Calculated properties

When the bond-breaking step Al(CH3)ClI* → AlClI* + CH3* on η2-CuAl(001) (b < c < a) terminated in Al/Cu is calculated with RPBE//rev-vdW-DF2 (remark: this method puts whole depositions too far uphill), the reaction energy (each species adsorbed separately) is 0.31 eV.

When the elementary step *HCOOH → *HCOO + *H on Rh(211) in the presence of 1.7 adsorbed MeCp per nm² (lateral cell area: 1.78 nm²) is calculated with optB88-vdW//rev-vdW-DF2 (remark: not checked against measurements; the layer has a lower arrangement that the search missed), the reaction energy (each species adsorbed separately) is -1.00 eV.

When Ir(hfac)(ads) → Ir(ads) + hfac(ads) on Ir(100) (hfac: hexafluoroacetylacetonate) is calculated with optB88-vdW//rev-vdW-DF2 (remark: this method puts whole depositions too far uphill), the reaction energy (each species adsorbed separately) is -0.18 eV.

We ran r2SCAN+rVV10//rev-vdW-DF2 on the reaction H2* + F* → HF* + H* on Al-terminated D023-ZrAl3(110) (remark: not checked against measurements) and found that its reaction energy (each species adsorbed separately) is 1.42 eV.

We ran r2SCAN+rVV10//rev-vdW-DF2 on the reaction AlH(CH3)2* → AlH(CH3)* + CH3* on Al-terminated Ni2Al3(10-11) (remark: this method puts whole depositions too far uphill) and found that its reaction energy (each species adsorbed separately) is -0.53 eV.

We ran optB88-vdW//rev-vdW-DF2 on the reaction Hf(N(CH3)2)3(NH)* + H* → Hf(N(CH3)2)2(NH)* + HN(CH3)2* on Hf/N-terminated HfN(100) (remark: this method puts whole depositions too far uphill) and found that its reaction energy (each species adsorbed separately) is 1.07 eV.

We ran rev-vdW-DF2 on the reaction Ru(acac)2(CO)* → Ru(acac)(CO)* + acac* on Al/Ru-terminated RuAl(110) (acac: acetylacetonate) (remark: this method puts whole depositions too far uphill) and found that its reaction energy (each species adsorbed separately) is -0.56 eV.